First-principles data

r²SCAN-D4//ωB97X-D3(BJ) predicts that gaseous Rh(NH2)F5 (remark: spin-contaminated) has an energy of the quartet relative to the doublet of 7.1 kJ/mol.